DFT results

At the r2SCAN meta-GGA level, a neutral O monovacancy (VO) in TaNb38O40 (space group P1, no. 1) (at the O-rich extreme) shows a defect formation enthalpy ΔHf of 1.2 eV.